DFT results

Q: What does PBE give for TaSiC2 (P63mc, No. 186)?
A: The mean atomic volume is 12.4 Å³/atom.

Task: estimate the PBEsol result for CoNi2Cu2 (I4/mmm, No. 139).
Answer: mean atomic volume 10.8 Å³/atom

Q: What does PBEsol give for InGaAsSb (R3m)?
A: The mean atomic volume is 28.6 Å³/atom.

Task: estimate the rev-vdW-DF2 result for 1T-chromium ditelluride.
Answer: mean atomic volume 25.2 Å³/atom